DFT-PBEsol gives a (100)-oriented surface of WMo<sub>3</sub>N<sub>2</sub> (Imm2) (t<sub>film</sub> = 8.4 Å) (remark: doubtful) a density of states N(E) averaged over approximately E<sub>F</sub> ± 0.2 eV of 0.571 states/eV per atom.
DFT (r2SCAN) gives a (110)-oriented surface of bcc Mo (t<sub>film</sub> = 15.5 Å) a density of states N(E) averaged over approximately E<sub>F</sub> ± 0.2 eV of 0.688 states/eV per atom.
WC predicts that SrAlSi (P-6m2) has a density of states N(E) averaged over approximately E<sub>F</sub> ± 0.2 eV of 0.427 states/eV per atom and a mean magnitude of the group velocity on the Fermi surface of 5.734 10⁵ m/s.
DFT (LDA) predicts that Fe<sub>2</sub>O<sub>3</sub> (R-3c) has a density of states N(E) averaged over approximately E<sub>F</sub> ± 0.2 eV of 0.801 states/eV per atom, a near-E<sub>F</sub> spin polarization of -97.44 % and a largest single-site spin moment (m<sub>max</sub>) of 0.932 μB. As measured, Fe2O3 (α, R-3c) has an ordered moment of 4.9 μB (for Fe).
DFT-PBE predicts that a (11-20)-oriented surface of δ-AuSn (t<sub>film</sub> = 8.6 Å) has a density of states N(E) averaged over approximately E<sub>F</sub> ± 0.2 eV of 0.417 states/eV per atom.
DFT-PBEsol predicts that the (10-10) surface of Li3YBi2 (P-3m1) (12.1 Å film) (remark: doubtful) has a density of states N(E) averaged over approximately E<sub>F</sub> ± 0.2 eV of 0.126 states/eV per atom.
DFT-PBEsol predicts that KNiS<sub>2</sub> (C2/c) has a density of states N(E) averaged over approximately E<sub>F</sub> ± 0.2 eV of 0.646 states/eV per atom.
DFT-PBE gives β-CoGa a density of states N(E) averaged over approximately E<sub>F</sub> ± 0.2 eV of 0.628 states/eV per atom and a mean magnitude of the group velocity on the Fermi surface of 2.646 10⁵ m/s.
DFT-PBEsol gives a (100) surface slab of Pt<sub>2</sub>GeSi (~7 Å slab cut parallel to the {110} planes of the tetragonal parent structure) a density of states N(E) averaged over approximately E<sub>F</sub> ± 0.2 eV of 0.268 states/eV per atom.
DFT-PBE gives a (010) surface slab of CoFe (thickness ≈ 8 Å, indexed as {110} in the underlying cubic cell, Al substituted for the outermost Fe) a density of states N(E) averaged over approximately E<sub>F</sub> ± 0.2 eV of 0.903 states/eV per atom, a near-E<sub>F</sub> spin polarization of -48.25 % and a largest single-site spin moment (m<sub>max</sub>) of 2.412 μB.
WC gives a (111)-oriented surface of L12 ScAl<sub>3</sub> (t<sub>film</sub> = 11.8 Å) a density of states N(E) averaged over approximately E<sub>F</sub> ± 0.2 eV of 0.479 states/eV per atom.
DFT-PBEsol gives CoNiGeSi (Pmn2<sub>1</sub>) a density of states N(E) averaged over approximately E<sub>F</sub> ± 0.2 eV of 0.355 states/eV per atom.
DFT (LDA) gives a (010)-oriented surface of Pt<sub>2</sub>In<sub>3</sub>Al (Cmmm) (t<sub>film</sub> = 12.5 Å) a density of states N(E) averaged over approximately E<sub>F</sub> ± 0.2 eV of 0.523 states/eV per atom.
DFT-PBE predicts that a (100) surface slab of Pt<sub>2</sub>Ni<sub>3</sub> (≈8-Å-thick layer, film plane {211} in the underlying cubic frame) has a density of states N(E) averaged over approximately E<sub>F</sub> ± 0.2 eV of 1.659 states/eV per atom, a near-E<sub>F</sub> spin polarization of -73.07 % and a largest single-site spin moment (m<sub>max</sub>) of 0.902 μB.
AM05 gives the (100) surface of AgCuIn4 (I422) (10.2 Å film) a density of states N(E) averaged over approximately E<sub>F</sub> ± 0.2 eV of 0.443 states/eV per atom.
WC gives a (0001) surface slab of Fe<sub>3</sub>Sn (approximately 8 Å thick, with Re on the outermost Sn sites) (remark: doubtful) a density of states N(E) averaged over approximately E<sub>F</sub> ± 0.2 eV of 1.095 states/eV per atom, a near-E<sub>F</sub> spin polarization of -49.94 % and a largest single-site spin moment (m<sub>max</sub>) of 2.291 μB.
DFT-PBEsol gives a (0001)-oriented surface of ilmenite CoTiO<sub>3</sub> (t<sub>film</sub> = 9.2 Å) a density of states N(E) averaged over approximately E<sub>F</sub> ± 0.2 eV of 0.711 states/eV per atom, a near-E<sub>F</sub> spin polarization of -100 % and a largest single-site spin moment (m<sub>max</sub>) of 2.410 μB.
DFT (LDA) predicts that Ni<sub>2</sub>In<sub>3</sub> (P-3m1) has a density of states N(E) averaged over approximately E<sub>F</sub> ± 0.2 eV of 0.323 states/eV per atom.
DFT (LDA) gives a (11-20)-oriented surface of RuPt (P-6m2) (t<sub>film</sub> = 8.2 Å) a density of states N(E) averaged over approximately E<sub>F</sub> ± 0.2 eV of 1.439 states/eV per atom.
PBE+D3(BJ) predicts that a 2D sheet of NiSe (P4/nmm) (1 ML) (remark: doubtful) has a density of states N(E) averaged over approximately E<sub>F</sub> ± 0.2 eV of 1.905 states/eV per atom.
PBEsol+D3(BJ) predicts that hcp Cu has a density of states N(E) averaged over approximately E<sub>F</sub> ± 0.2 eV of 0.333 states/eV per atom and a mean magnitude of the group velocity on the Fermi surface of 9.657 10⁵ m/s.
DFT (r2SCAN) gives CoNiAl<sub>2</sub> (P2<sub>1</sub>) a density of states N(E) averaged over approximately E<sub>F</sub> ± 0.2 eV of 0.734 states/eV per atom.
DFT (r2SCAN) gives a (110)-oriented surface of MoGeSi (I4mm) (t<sub>film</sub> = 11.5 Å) a density of states N(E) averaged over approximately E<sub>F</sub> ± 0.2 eV of 0.454 states/eV per atom.
DFT-PBE gives a (001)-oriented surface of ε-Ti<sub>2</sub>N (t<sub>film</sub> = 7.6 Å) a density of states N(E) averaged over approximately E<sub>F</sub> ± 0.2 eV of 0.970 states/eV per atom.
DFT-PBE gives a (001)-oriented surface of Ti<sub>4</sub>NbN<sub>5</sub> (Immm) (t<sub>film</sub> = 15.2 Å) a density of states N(E) averaged over approximately E<sub>F</sub> ± 0.2 eV of 0.446 states/eV per atom.
BLYP gives WP2 (Cmc21) a density of states N(E) averaged over approximately E<sub>F</sub> ± 0.2 eV of 0.193 states/eV per atom.
DFT (r2SCAN) gives SnSi<sub>2</sub> (I4<sub>1</sub>/amd) a density of states N(E) averaged over approximately E<sub>F</sub> ± 0.2 eV of 0.296 states/eV per atom.
DFT-PBE predicts that the (110) surface of NiPdSi (F-43m) (9.8 Å film) has a density of states N(E) averaged over approximately E<sub>F</sub> ± 0.2 eV of 0.483 states/eV per atom.
DFT-PBEsol gives the (001) surface of Nb2W (Fmmm) (6.9 Å film) a density of states N(E) averaged over approximately E<sub>F</sub> ± 0.2 eV of 0.976 states/eV per atom.
DFT-PBE predicts that a (0001)-oriented surface of TiTa<sub>2</sub> (P-3m1) (t<sub>film</sub> = 5.7 Å) has a density of states N(E) averaged over approximately E<sub>F</sub> ± 0.2 eV of 1.360 states/eV per atom.
DFT-PBEsol gives a (11-20) film of CoNiSi4 (about 9 Å thick ({110} on the underlying cubic axes), with Pt for the outermost Co) a density of states N(E) averaged over approximately E<sub>F</sub> ± 0.2 eV of 0.278 states/eV per atom.
DFT-PBE gives the (110) surface of B2 AlPt (Pm-3m) (8.7 Å film) a density of states N(E) averaged over approximately E<sub>F</sub> ± 0.2 eV of 0.390 states/eV per atom.